Simulation summary

Q: What does r²SCAN, harmonic give for CsNaSnF6 (Pbcn, no. 60)?
A: The 1D u_rms(Sn) at 298 K (r2SCAN) is 0.111 angstrom.